DFT results

compound; case; functional; remark; result
free-standing (100) slab of monoclinic (P21/c) Hf₀.₅Zr₀.₅O₂ with 6 cation layers; Hf and Zr in alternate planes, with 1 H2O taken up on each face per 27 Å² cell; r²SCAN+rVV10; "the same calculation in HSE06 missed its lab check; sensitive to the arrangement of H; the k-mesh can miss a band edge"; ionization energy from the bulk VBM averaged over both surfaces 6.91 eV
a free-standing (111) film of 5 cation layers cut from monoclinic (P21/c) HfO2; with 2 H2O taken up on each face per 49 Å² cell; one-shot HSE06 on r²SCAN+rVV10 orbitals and geometries; "this method missed its lab check; sensitive to the arrangement of H; the k-mesh can miss a band edge"; ionization energy from the bulk VBM averaged over both surfaces 7.60 eV
a free-standing (111) film of 5 cation layers cut from polar orthorhombic (Pca21) ZrO2; polar axis c, with 1 × (F⁻ added on the positive face and O replaced by F on the negative face) per 46 Å² cell; r²SCAN+rVV10; "not checked against measurements; the k-mesh can miss a band edge"; "ionization potential E_vac − E_VBM at the positively polarized surface 7.34 eV; E_vac − E_VBM at the negative polar surface 7.00 eV; electron affinity E_vac − E_C on the side with positive bound polarization charge 3.08 eV; depth of the conduction band minimum below the vacuum level of the negative polar face 2.73 eV; calculated E_g (counting any surface states) 4.26 eV"